DFT results

With r²SCAN + transition-state theory with a kT/h prefactor, we obtain for V_O near the a-SiO2/a-InGaZnO4 interface, model 2 (0.5 Å into the amorphous InGaZnO4 from interface 1, total charge +1, reaction: H in the O vacancy → the vacancy + H on a nearby anion) (remark: one path at one site in one model; not checked against measurements) a log₁₀ of the forward reaction rate (s⁻¹) including zero-point energy at 125 °C of -13.2, a log₁₀ of the forward reaction rate (s⁻¹) including zero-point energy at 400 °C of -2.3, a log10 kr (s⁻¹, ZPE-corrected, T = 125 °C) of -4.0 and a log10 kr (s⁻¹, ZPE-corrected, T = 400 °C) of 3.1.

With HISS + transition-state theory with a kT/h prefactor, we obtain for a C DB backed by three Si atoms near the 4H-SiC(11-20)/SiO2 interface (0.8 Å into the 4H-SiC from interface 2, total charge 0, reaction: C• + H2 → C-H + H) (remark: one path at one site in one model; the same calculation in HSE06 missed its lab check) a log₁₀ of the forward reaction rate (s⁻¹) including zero-point energy at 125 °C of 1.3, a log₁₀ of the forward reaction rate (s⁻¹) including zero-point energy at 400 °C of 6.3, a log10 kr (s⁻¹, ZPE-corrected, T = 125 °C) of 3.4 and a log10 kr (s⁻¹, ZPE-corrected, T = 400 °C) of 7.5.

With r²SCAN + transition-state theory with a kT/h prefactor, we obtain for an N dangling bond (backed by two Si) near the interface of nitrided SiO2 on Si(110) (0.3 Å into the amorphous SiO2 from interface 2, total charge 0, reaction: N• + H2 → N-H + H) (remark: one path at one site in one model; the released atom ends up bonded, not free; not checked against measurements) a log₁₀ of the forward reaction rate (s⁻¹) including zero-point energy at 125 °C of 6.4, a log₁₀ of the forward reaction rate (s⁻¹) including zero-point energy at 400 °C of 9.3, a log10 kr (s⁻¹, ZPE-corrected, T = 125 °C) of -3.4 and a log10 kr (s⁻¹, ZPE-corrected, T = 400 °C) of 3.5.

With HISS + transition-state theory with a kT/h prefactor, we obtain for a Si dangling bond backed by two Si and one O near the SiO2/Si0.75Ge0.25(001) interface, with the Si0.75Ge0.25 strained to Si (0.7 Å into the Si0.75Ge0.25 from interface 2, total charge 0, reaction: Si-H + H′2 → Si-H′ + HH′) (remark: one path at one site in one model; the same calculation in HSE06 missed its lab check) a log₁₀ of the forward reaction rate (s⁻¹) including zero-point energy at 125 °C of -7.2 and a log₁₀ of the forward reaction rate (s⁻¹) including zero-point energy at 400 °C of 1.3.

With r²SCAN+rVV10 + transition-state theory with a kT/h prefactor, we obtain for a Si dangling bond (backed by three Si) near the interface of HfSiO4 on Si(001) (0.6 Å into the Si from interface 1, the upper (001) face of Si against HfSiO4, total charge 0, reaction: Si• + H2 → Si-H + H) (remark: one path at one site in one model; the released atom ends up bonded, not free; the same calculation in HSE06 missed its lab check) a log₁₀ of the forward reaction rate (s⁻¹) including zero-point energy at 125 °C of 1.6 and a log₁₀ of the forward reaction rate (s⁻¹) including zero-point energy at 400 °C of 6.4.